Computed values

Calculations on the (010) surface of Ta2VO6 (space group C2/m) (7.4 Å film) with HSE06 yield a surface energy σ of 1.01 J m-2.
Calculations on rocksalt calcium selenide with r2SCAN yield a shear modulus (VRH average) of 36.13 GPa, a polycrystalline Young's modulus (Hill) of 88.05 GPa, a second-order elastic constant C11 of 116.8 GPa, a second-order elastic constant C12 of 19.79 GPa, a second-order elastic constant C44 of 29.63 GPa and a Hill-averaged Poisson ratio of 0.218.
Calculations on the KRhF6 (11-20) surface (space group R-3) (slab thickness = 3.7 Å) with r2SCAN yield a net magnetization of 0.25 Bohr magnetons per atom.
With PBEsol, we obtain for Sr6TiMnSn2O14 (space group Amm2) a net magnetization of 0.12 Bohr magnetons per atom.
Calculations on the (311) surface plane of copper germanide (Cu3Ge) (space group Pm-3m) (slab thickness = 5.5 Å) with HSE06 (remark: doubtful: it includes the strain energy of another functional's geometry) yield a surface energy σ of 1.20 J m-2.
Calculations on the CaRhIrSn2 (100) surface (space group P4/nmm) (slab thickness = 4.4 Å) with vdW-DF3-opt1 yield an E_vac − E_F of 4.01 eV.
With PET-OMAD-S (machine-learned potential), we obtain for ZnCdHg4Se2Te4 (space group C2) (remark: doubtful: it relaxed to a cell whose proportions differ from the given one's by over 8%) an E_f of -0.19 eV/atom.
With HSE06, we obtain for ZnReF6 (space group R-3) a theoretical largest gap near E_F of 3.914 eV, a theoretical gap between the highest occupied and lowest unoccupied levels of 3.914 eV and a largest atomic spin magnetic moment of 1.827 μ_B.
Calculations on the (11-20) surface of MgZnS2 (space group P3m1) (9.7 Å film) with HSE06 yield an ionization potential of 6.93 eV.
Calculations on TaNb3Pd8 (space group Immm) with MS-B86bl yield a near-Fermi-level density of states (DOS, window half-width ≈ 0.4 eV) of 0.565 states/eV per atom.
Calculations on the Y2AgSe (110) surface (space group Cmcm) (slab thickness = 3.9 Å) with r2SCAN yield a surface energy σ of 1.16 J m-2.
With r2SCAN+SOC, we obtain for a neutral missing Ba atom in BaPt2Zn2 (space group I4/mmm) (supercell of 25 atoms) a near-Fermi-level density of states (DOS, window half-width ≈ 0.4 eV) of 0.362 states/eV per atom.
Calculations on Cs2CdF4 (space group I4/mmm) with r2SCAN yield a theoretical energy gap of 4.89 eV.
With DD-RSH-CAM, we obtain for Na2BSO4F3 (space group P-1) a theoretical largest gap near E_F of 11.81 eV and a theoretical gap between the highest occupied and lowest unoccupied levels of 11.81 eV.
With r2SCAN+rVV10, we obtain for Ca3NiIn3Ge2 (space group P-62m) an E_f of -0.59 eV/atom.
With r2SCAN, we obtain for the PdBiAs (001) surface (space group P213) (slab thickness = 12.7 Å) a near-Fermi-level density of states (DOS, window half-width ≈ 0.2 eV) of 0.356 states/eV per atom.
Calculations on CoCuAl3 (space group R3m) with HSE06 yield a near-Fermi-level density of states (DOS, window half-width ≈ 0.4 eV) of 0.299 states/eV per atom, a spin polarisation in the vicinity of the Fermi level of -17.71 % and a largest atomic spin magnetic moment of 1.875 μ_B.
With PBEsol, we obtain for the (010) surface plane of lanthanum sesquisulfide (La2S3) (space group C2/m) (slab thickness = 6.3 Å) a surface energy σ of 0.48 J m-2.
Calculations on the (11-20) surface of La5As4Bi (space group R-3m) (8.7 Å film) with PBEsol yield a near-Fermi-level density of states (DOS, window half-width ≈ 0.2 eV) of 0.201 states/eV per atom.
Calculations on Pd replacing Ni in Ti2NiAu (space group P4mm) (1 of 8 replaced) with PBEsol yield a near-Fermi-level density of states (DOS, window half-width ≈ 0.4 eV) of 0.879 states/eV per atom.
With SG4, we obtain for CsPbAs (space group R3m) (remark: doubtful: it includes the strain energy of another functional's geometry) an E_f of -0.27 eV/atom.
Calculations on Nb4Mo3Cr (space group P4/mmm) with PBEsol yield a bulk modulus of 228 GPa.
With PBEsol, we obtain for lithium cyanide (LiCN) (space group Pnma) an E_f of -0.22 eV/atom. In experiments on LiCN (Pnma), the formation enthalpy is -121 kJ/mol.
Calculations on WO2 (space group Fm-3m) with optB86b-vdW yield a near-Fermi-level density of states (DOS, window half-width ≈ 0.2 eV) of 1.482 states/eV per atom and an average v_F of 2.013 10⁵ m/s.
Calculations on Rb replacing Cs (18-fold site) in Cs2PdBi2 (space group C2/c) (1 of 12 replaced) with MACE-MPA-0 (machine-learned potential) yield a ΔE_sub of 0.24 eV.
Calculations on a neutral Au vacancy (site 2 of 2) in ScAuO3 (space group Cmmm) (30-atom cell, from the pure elements) with MACE-MPA-0 (machine-learned potential) yield an E_f of 3.24 eV.
Calculations on Zn replacing Hg in AgHg2AlTe4 (space group I-42m) (1 of 8 replaced) with r2SCAN+D4 (remark: doubtful: it includes the strain energy of another functional's geometry) yield a ΔE_sub of -0.70 eV.
Calculations on Zn2PAt (space group I-42d) with r2SCAN yield an electron effective mass m* of 0.12 m_0.
With MACE-MPA-0 (machine-learned potential), we obtain for Cd3ZnO4 (space group Cmmm) a shear modulus (VRH average) of 42.31 GPa, a polycrystalline Young's modulus (Hill) of 112.7 GPa, a Hill-averaged Poisson ratio of 0.332, a polycrystalline P-wave velocity of 4.716 km s⁻¹, an aggregate shear-wave velocity V_S of 2.364 km s⁻¹ and a θ_D^el of 337.5 K.
With HSE06, we obtain for the VRu2Zn (110) surface (space group Fm-3m) (slab thickness = 6.3 Å) a near-Fermi-level density of states (DOS, window half-width ≈ 0.2 eV) of 0.443 states/eV per atom.
With vdW-DF-cx, we obtain for Se replacing Sb (site 2 of 2) in Cs3RbAu2Sb2 (space group Pm) (1 of 8 replaced) (remark: doubtful) a total spin magnetic moment of the cell of 0.008 μ_B and a largest atomic spin magnetic moment of 0.000 μ_B.
Calculations on Ag3InTiSe4 (space group P-43m) with LDA yield an electron effective mass m* of 0.89 m_0.